DFT results

hydroxylated α-cristobalite SiO2(101) (single silanols, 4.9 OH/nm²), C atom (in C6H17HfN2Se; bonded to 3 H and N; one of 2 alike) of the adsorbed product of the step O-Hf(NEtMe)3* + H2Se → O-Hf(NEtMe)2(SeH)* + HNEtMe (earlier: Hf(NEtMe)4 binds at O-H and loses NEtMe as HNEtMe), coverage 0.61 × 10¹⁴ cm⁻² by r2SCAN+rVV10 (remark: the product may have lower forms) → shortest bond length C-H 1.09 Å, longest bond length C-H 1.10 Å, bond length C-N 1.45 Å, height above the adsorbate-free surface's top heavy atom 4.0 Å
bare Si(100), with buckled dimers (p(2×2)), C atom (in C2H6N; bonded to 3 H and N; one of 2 alike) of reacted Ta(NMe2)5 (split into C6H18N3Ta (on Si) and 2 × C2H6N (on Si)), coverage 0.85 per nm² by r2SCAN+rVV10 (remark: other products may be lower) → shortest bond length C-H 1.09 Å, longest bond length C-H 1.10 Å, bond length C-N 1.45 Å, height above the adsorbate-free surface's top heavy atom 1.5 Å
adsorbate-free Mo (110) facet, C atom (bonded to 2 H and 2 C; C-C 1.51 to 1.52 Å) of intact adsorbed BuNH2, coverage 0.89 × 10¹⁴ cm⁻² by r2SCAN+rVV10 → shortest bond length C-H 1.10 Å, longest bond length C-H 1.11 Å, height above the adsorbate-free surface's top heavy atom 3.3 Å
adsorbate-free Ir (111) facet, C atom (in C14H17Ru; bonded to 2 H and C, and to Ir of the surface) of the adsorbed product of the step Ru(EtCp)2 → C14H17Ru* + H* (Ru(EtCp)2 dissociates at a C-H bond of an ethyl's CH3), coverage 0.98 × 10¹⁴ cm⁻² by r2SCAN+rVV10 (remark: the product may have lower forms) → shortest bond length C-H 1.09 Å, longest bond length C-H 1.10 Å, bond length C-C 1.53 Å, bond length C-Ir (to the surface) 2.12 Å, height above the adsorbate-free surface's top heavy atom 2.2 Å